Calculated properties

HSE06 predicts that interstitial hydrogen complexed with an indium-for-hafnium substitution in monoclinic hafnium oxide (space group P2₁/c) (net magnetization 1 μB (q = -1), 0 μB (q = -2), metastable geometry for q = -1) (remark: one charge is never the lowest (negative U); the pair isn't bound at some charges; the host also self-traps holes; such barriers missed their lab check, and real ones can be far lower) has a classical barrier for hole capture at charge state -2 (configuration-coordinate diagram) of 0.44 eV and an E_b (Marcus), hole capture, q = -2 of 0.12 eV.
HISS predicts that interstitial tungsten in α-alumina (total magnetization (μB): 1 for q = -1, 0 for q = -2) (remark: one charge is never the lowest (negative U); such values missed their lab check) has an E(q = -1, R_eq of q = -2) − E(q = -1, R_eq of q = -1) of 1.13 eV, a S (q = -1, from the q = -2 geometry) of 15, an effective vibrational energy ħΩ of the charge -1 state along the -1/-2 configuration coordinate of 63 meV, an E(q = -2, R_eq of q = -1) − E(q = -2, R_eq of q = -2) of 1.11 eV, a S (q = -2, from the q = -1 geometry) of 15 and an effective vibrational energy ħΩ of the charge -2 state along the -1/-2 configuration coordinate of 61 meV.